When [FeF$_{2}$(H$_{2}$O)$_{4}$]⁺ in aqueous solution (octahedral, sextet) is calculated with ωB97M-V/SMD//B3LYP-D4 with no outer waters, the intrinsic atomic orbital (IAO) charge of the Fe atom is 1.97 e, the mean partial charge per fluorine ligand in the intrinsic atomic orbital basis is -0.71 e, the average H2O ligand charge (IAO) is 0.11 e, the maximum hydrogen IAO charge is 0.445 e and the atomic spin population of iron is 4.35.

When [Fe(C$_{2}$H$_{4}$N$_{4}$)(OH)(H$_{2}$O)$_{4}$]²⁺ in aqueous solution (octahedral, sextet, ligand bound by 1 ring N, protonated at ring N; ligand, in any protonation state: 3-amino-1,2,4-triazole) is calculated with ωB97M-V/SMD//B3LYP-D4 with no outer waters, the intrinsic atomic orbital (IAO) charge of the Fe atom is 1.89 e, the intrinsic atomic orbital charge on the 3-amino-1,2,4-triazole ligand is 0.24 e, the average H2O ligand charge (IAO) is 0.10 e, the hydroxo ligand charge q(OH) from IAO population analysis is -0.55 e, the maximum hydrogen IAO charge is 0.445 e and the atomic spin population of iron is 4.30.

When [Fe(C$_{2}$H$_{2}$O$_{2}$S)(H$_{2}$O)$_{4}$]⁺ in aqueous solution (octahedral, sextet, ligand bound by 1 carboxyl O and 1 thiol S; ligand, in any protonation state: thioglycolate) is calculated with ωB97M-V/SMD//B3LYP-D4 with no outer waters (remark: a ligand is largely a radical, so the oxidation state is only formal), the intrinsic atomic orbital (IAO) charge of the Fe atom is 1.71 e, the intrinsic atomic orbital charge on the thioglycolate ligand is -1.13 e, the average H2O ligand charge (IAO) is 0.11 e, the maximum hydrogen IAO charge is 0.444 e and the atomic spin population of iron is 4.14.

When [Fe(NH$_{3}$)$_{2}$(OH)(H$_{2}$O)$_{3}$]²⁺ in aqueous solution (octahedral, sextet) is calculated with ωB97M-V/SMD//B3LYP-D4 with no outer waters, the intrinsic atomic orbital (IAO) charge of the Fe atom is 1.88 e, the average IAO charge per NH3 ligand is 0.18 e, the hydroxo ligand charge q(OH) from IAO population analysis is -0.56 e, the average H2O ligand charge (IAO) is 0.11 e, the maximum hydrogen IAO charge is 0.442 e and the atomic spin population of iron is 4.29.